Calculated properties

InAg3Se2 (Pmmm), lattice parameters set to InNa3Se2 values by PBE+D4 (remark: doubtful: the k-mesh, or the interpolation on it, may be too coarse) => density of states within about 0.2 eV of the Fermi energy 0.324 states/eV per atom
NbPBr (P-6m2) by vdW-DF-C09 => density of states within about 0.2 eV of the Fermi energy 0.458 states/eV per atom
CoCuAl2 (P4/mmm), 10 GPa by LAK => density of states within about 0.2 eV of the Fermi energy 0.412 states/eV per atom
Fe6AgNi (P-6m2) by PBEsol => density of states within about 0.2 eV of the Fermi energy 1.519 states/eV per atom, spin polarisation in the vicinity of the Fermi level 15.60 %, maximum site-projected spin moment 1.802 Bohr magnetons
Pb2TiTaO6 (P4/mmm) by r²SCAN => density of states within about 0.2 eV of the Fermi energy 0.296 states/eV per atom
CaAl2Si2 (P-3m1) by PBEsol => density of states within about 0.2 eV of the Fermi energy 0.147 states/eV per atom
RbN2 (I4/mmm), (100) biaxial strain, ε = -1.5% by PBEsol => density of states within about 0.2 eV of the Fermi energy 0.614 states/eV per atom, mean Fermi speed 3.535 10⁵ m/s, total energy per atom referenced to zero strain 1.579 meV/atom, average in-plane stress (tensile positive) -0.791 GPa
NaTl-type LiZn (Fd-3m) by PBE => density of states within about 0.2 eV of the Fermi energy 0.315 states/eV per atom, mean Fermi speed 9.963 10⁵ m/s
WC-type MoN (P-6m2), +1.6% biaxial strain in the (0001) plane by rSCAN => density of states within about 0.2 eV of the Fermi energy 0.546 states/eV per atom, mean Fermi speed 6.235 10⁵ m/s, total energy per atom referenced to zero strain 10.07 meV/atom, average in-plane stress (tensile positive) 10.19 GPa
HfVCSi (R3m), 10 GPa by PBEsol (remark: doubtful: the average over energy may be far from the value at the Fermi level itself, and can even change the other way) => density of states within about 0.2 eV of the Fermi energy 0.678 states/eV per atom
Fe2PtPd (Cmmm), 2 GPa by r²SCAN => density of states within about 0.2 eV of the Fermi energy 0.577 states/eV per atom, mean Fermi speed 4.863 10⁵ m/s, spin polarisation in the vicinity of the Fermi level -51.52 %, maximum site-projected spin moment 3.167 Bohr magnetons
AgAl2S4 (I4/mmm), lattice parameters set to AgIn2S4 values by PBE => density of states within about 0.2 eV of the Fermi energy 0.615 states/eV per atom
MnCoPdNi (Pmm2) by PBEsol => density of states within about 0.2 eV of the Fermi energy 0.853 states/eV per atom, mean Fermi speed 2.691 10⁵ m/s, spin polarisation in the vicinity of the Fermi level -37.43 %, maximum site-projected spin moment 3.224 Bohr magnetons
hcp Re (P63/mmc), at 15 GPa by rSCAN => density of states within about 0.2 eV of the Fermi energy 0.778 states/eV per atom, mean Fermi speed 5.973 10⁵ m/s
CrNbCSi (R3m), (0001) biaxial strain, ε = -1.6% by vdW-DF-cx => density of states within about 0.2 eV of the Fermi energy 0.918 states/eV per atom, mean Fermi speed 2.697 10⁵ m/s, spin polarisation in the vicinity of the Fermi level -8.96 %, maximum site-projected spin moment 0.219 Bohr magnetons
Sc2Ru3Co3C2 (P-4m2) by PBE => density of states within about 0.2 eV of the Fermi energy 0.570 states/eV per atom
Ta2Nb3C2N3 (Amm2), (001) biaxial strain, ε = +2.4% by PBEsol => density of states within about 0.2 eV of the Fermi energy 0.508 states/eV per atom, total energy per atom referenced to zero strain 26.71 meV/atom, average in-plane stress (tensile positive) 15.91 GPa
V6Cu2CO (P4/mmm), (001) biaxial strain, ε = +1.5% by PBE => density of states within about 0.2 eV of the Fermi energy 1.079 states/eV per atom, total energy per atom referenced to zero strain 5.662 meV/atom, average in-plane stress (tensile positive) 4.972 GPa
Pt3Fe2Ni5 (P4/mmm) by WC => density of states within about 0.2 eV of the Fermi energy 1.120 states/eV per atom, spin polarisation in the vicinity of the Fermi level -37.31 %, maximum site-projected spin moment 2.857 Bohr magnetons
NiW (Pmm2), (001) biaxial strain, ε = -0.5% by PBEsol => density of states within about 0.2 eV of the Fermi energy 0.899 states/eV per atom, total energy per atom referenced to zero strain 0.892 meV/atom, average in-plane stress (tensile positive) -2.018 GPa
Bi2RuFeO6 (C2/m) by PBEsol => density of states within about 0.2 eV of the Fermi energy 0.582 states/eV per atom, spin polarisation in the vicinity of the Fermi level -37.68 %, maximum site-projected spin moment 3.134 Bohr magnetons
Ni3Au2Cd3 (Pmmm), under +2.25% shear between [100] and [001] by r²SCAN => density of states within about 0.2 eV of the Fermi energy 0.391 states/eV per atom
MoP (P6_3/mmc) by LDA => density of states within about 0.2 eV of the Fermi energy 0.419 states/eV per atom, mean Fermi speed 6.148 10⁵ m/s
Li2AgSn (Fm-3m) by r²SCAN => density of states within about 0.2 eV of the Fermi energy 0.278 states/eV per atom, mean Fermi speed 10.99 10⁵ m/s